Computed values

At the rev-vdW-DF2 level, the reaction SiCl2CH3* → SiClCH3* + Cl* on Ru(0001) (remark: this method missed its lab check) shows an activation energy from the adsorbed reactant of 0.11 eV.

According to optB88-vdW//rev-vdW-DF2, the dissociation of adsorbed SiF into adsorbed F and Si on Mo(321) (remark: the same calculation in rev-vdW-DF2 missed its lab check) has an activation energy from the adsorbed reactant of 0.49 eV.